crystal  system  theory  remark  result
a-SiO2 (4.1 OH/nm²)  reaction Ru(acac)2(CO)2 → Ru(acac)2(CO)* + CO (Ru(acac)2(CO)2 = bis(acetylacetonato)dicarbonylruthenium), 1.45 nm² cell, gas at 10 Pa  transition-state theory on optB88-vdW//r2SCAN+rVV10  r2SCAN+rVV10 missed its lab check on sticking probabilities; one patch of a glass that a learned potential made; the slab has a lower form; with estimated vibrations  lg(r_net / s⁻¹) per site, competing pathways excluded, T = 150 °C -10.9; lg(r_net / s⁻¹) per site, competing pathways excluded, T = 250 °C -8.6; lg(r_net / s⁻¹) per site, competing pathways excluded, T = 350 °C -7.9; lg(r_net / s⁻¹) per site, competing pathways excluded, T = 450 °C -7.3
a-Si3N4 slab terminated by NH2 (4.3 nm⁻²) and NH (4.3 nm⁻²)  reaction [C4H11O3Si]* + Mo(CO)6 → [C4H11O3Si]Mo(CO)5* + CO at a full inhibitor layer of butyltrihydroxysilane (bound by Si(nBu)(OH)3 + NH2* → SiC4H11O3* + NH3; 3.4 per nm²), 1.16 nm² cell, gas at 10 Pa  transition-state theory on HSE06-D3(BJ)//r2SCAN+rVV10  not checked against measurements; from a constrained structure, not a true saddle; its edge-sharing tetrahedra may be unusually reactive; one patch of a glass that a learned potential made; the separated products may be too high; the slab has a lower form; with estimated vibrations  lg(r_net / s⁻¹) per site, competing pathways excluded, T = 150 °C -16.2; lg(r_net / s⁻¹) per site, competing pathways excluded, T = 250 °C -13.2; lg(r_net / s⁻¹) per site, competing pathways excluded, T = 350 °C -11.1
bare Ru(0001)  reaction HfCl4 → HfCl3* + Cl* at a full inhibitor layer of 1,2,4-triazole (bound by triazole → C2H3N3*; 3.8 per nm²), less one molecule per cell,, 1.57 nm² cell, gas at 10 Pa  transition-state theory on optB88-vdW//r2SCAN+rVV10  not checked against measurements; an unconfirmed saddle; the inhibitors move aside, over an unknown barrier; with estimated vibrations  lg(r_net / s⁻¹) per site, competing pathways excluded, T = 150 °C 3.7; lg(r_net / s⁻¹) per site, competing pathways excluded, T = 250 °C 3.2; lg(r_net / s⁻¹) per site, competing pathways excluded, T = 350 °C 2.9
clean (111) facet of Cu  reaction OctPO3H2 → C8H18O3P* + H* (by C-H scission; OctPO3H2 = octylphosphonic acid), 1.48 nm² cell, gas at 10 Pa  transition-state theory on r2SCAN+rVV10  this method missed its lab check on sticking probabilities; assumes that the H is carried off; crowded by its periodic images; with estimated vibrations  lg(r_net / s⁻¹) per site, competing pathways excluded, T = 150 °C -3.8; lg(r_net / s⁻¹) per site, competing pathways excluded, T = 250 °C -0.6; lg(r_net / s⁻¹) per site, competing pathways excluded, T = 350 °C 0.6; lg(r_net / s⁻¹) per site, competing pathways excluded, T = 450 °C 0.2
clean (110) facet of W  reaction Si(nBu)(OH)3 → C4H11O3Si* + H* (by O-H scission; Si(nBu)(OH)3 = butyltrihydroxysilane), 1.13 nm² cell, gas at 10 Pa  transition-state theory on r2SCAN+rVV10  this method missed its lab check on sticking probabilities; the adsorbed molecule has a nearly broken bond; with estimated vibrations  lg(r_net / s⁻¹) per site, competing pathways excluded, T = 150 °C 4.3; lg(r_net / s⁻¹) per site, competing pathways excluded, T = 250 °C 4.3; lg(r_net / s⁻¹) per site, competing pathways excluded, T = 350 °C 4.3; lg(r_net / s⁻¹) per site, competing pathways excluded, T = 450 °C 4.2
clean (110) facet of Mo  reaction Mo(PhEt)2 → C16H19Mo* + H* (by C-H scission; Mo(PhEt)2 = bis(ethylbenzene)molybdenum) at a full inhibitor layer of trimethoxy(propyl)silane (bound by Si(nPr)(OMe)3 → SiC5H13O2* + CH2O* + ½ H2; 2.0 per nm²), less one molecule per cell,, 1.54 nm² cell, gas at 10 Pa  transition-state theory on r2SCAN+rVV10  not checked against measurements; from a constrained structure, not a true saddle; with estimated vibrations  lg(r_net / s⁻¹) per site, competing pathways excluded, T = 150 °C 4.2; lg(r_net / s⁻¹) per site, competing pathways excluded, T = 250 °C 4.1; lg(r_net / s⁻¹) per site, competing pathways excluded, T = 350 °C 4.1
a-Al2O3 (7.2 OH/nm²)  reaction O-H* + MoO2Cl2 → O-MoO2Cl* + HCl at a full inhibitor layer of (dimethylamino)trimethylsilane (bound by SiMe3(NMe2) + H* → SiC3H9* + C2H7N; 2.7 per nm²), 1.11 nm² cell, gas at 10 Pa  transition-state theory on optB88-vdW//r2SCAN+rVV10  not checked against measurements; one patch of a glass that a learned potential made; the slab has a lower form; with estimated vibrations  lg(r_net / s⁻¹) per site, competing pathways excluded, T = 250 °C -1.0; lg(r_net / s⁻¹) per site, competing pathways excluded, T = 400 °C -1.0; lg(r_net / s⁻¹) per site, competing pathways excluded, T = 550 °C -0.9
bare TiN(100) slab  reaction Mo(NMe2)4 → C8H23MoN4* + H* (by C-H scission, on the surface's metal atoms; Mo(NMe2)4 = tetrakis(dimethylamido)molybdenum) at a full inhibitor layer of acetylacetone (enol) (bound by Hacac → C5H7O2* + ½ H2; 3.4 per nm²), 1.78 nm² cell, gas at 10 Pa  transition-state theory on r2SCAN+rVV10  not checked against measurements; from a constrained structure, not a true saddle; its electronic state is in doubt; the final products' energy is unknown; with estimated vibrations  lg(r_net / s⁻¹) per site, competing pathways excluded, T = 150 °C -42.7; lg(r_net / s⁻¹) per site, competing pathways excluded, T = 250 °C -35.9; lg(r_net / s⁻¹) per site, competing pathways excluded, T = 350 °C -31.2